Task: estimate the r²SCAN result for Zr2Ti4N3S3 in C2/c.
Answer: DOS at the Fermi level 0.44 per eV per atom

Q: What does r²SCAN give for triclinic Ni3Cu2Al3 in P-1?
A: The DOS at the Fermi level is 0.41 per eV per atom.

Task: estimate the r²SCAN+rVV10 result for Td-niobium iridium tetratelluride in Pmn21.
Answer: DOS at the Fermi level 0.17 per eV per atom

Q: What does r²SCAN give for orthorhombic CaNi2Zn5 in Immm?
A: The DOS at the Fermi level is 0.45 per eV per atom.